## NiCo2GeSi2 in P4/mmm
DFT-r2SCAN results
net magnetization: 0.22 μ_B/atom

## Cr3NbHf2N6 in P3m1, at 7.5 GPa
DFT-PBEsol results
net magnetization: 0.58 μ_B/atom

## SnGaFe4Os2 in Amm2, +1.2% biaxial strain in the (010) plane
rVV10 results
net magnetization: 1.17 μ_B/atom

## Ti5Co4Nb in P4/mmm
DFT-r2SCAN results
remark: doubtful
net magnetization: 0.33 μ_B/atom

## Mg6MnO8 in Fm-3m, +1% uniaxial strain along [001], other dimensions held
PBEsol+SOC results
net magnetization: 0.20 μ_B/atom

## PbCrF6 in I4/m
DFT-PBEsol results
net magnetization: 0.25 μ_B/atom

## europium hydride chloride in P4/nmm, +1% uniaxial strain along [110]
PBEsol+SOC results
net magnetization: 2.32 μ_B/atom

## Cs2KTbCl6 in Fm-3m
PBEsol+SOC results
net magnetization: 0.59 μ_B/atom

## Bi5V2O12 in C2/m, spins ferromagnetic
DFT-r2SCAN results
net magnetization: 0.05 μ_B/atom

## CuVTe2 in P2_1/m, spins 90° spiral
DFT-HSE06 results
net magnetization: 0.00 μ_B/atom

## Tl3Co2Mn in P4/mmm
AM05 results
net magnetization: 0.78 μ_B/atom

## Co3Hf2Y in P4/mmm
MS2 results
remark: doubtful
net magnetization: 0.40 μ_B/atom